Computed values

1. amorphous InGaZnO4 of low density (5.53 g/cm³), Ga atom (bonded to 4 O at 1.83 to 1.90 Å) (the 3rd highest in coupling of 4 such), defect-free, quenched sample 2: r2SCAN with semicore states (remark: such values missed their lab check; a learned potential made the glass) ⁷¹Ga quadrupolar coupling constant C_Q 14.8 MHz